{"compound": "Al_Ga + F near the interface of amorphous Al2O3 on amorphous InGaZnO4", "system": "0.4 Å from interface 1 on the amorphous InGaZnO4 side", "method": "HSE06", "remark": "one site in one model", "integrated spin density in charge state 0 [μB]": 1, "Hirshfeld spin population of the most spin-polarized atom, O, charge state 0 [μB]": 0.50}